Calculated properties

tetragonal C8H24MnN2Se10Sn4 (space group I-4) by r2SCAN+rVV10 → bandgap pressure coefficient αP -67.0 meV/GPa, theoretical slope of Eg versus the natural logarithm of volume 0.98 eV, theoretical change in the smallest direct energy gap per unit volumetric strain 0.98 eV, normalized volume derivative of the magnetic moment, (V/M)(dM/dV) 0.01, B 14.6 GPa
orthorhombic Au-Sn-Bi compound Au3SnBi2 (space group Cmcm) by r2SCAN+rVV10 → N(EF) 0.39 per eV per atom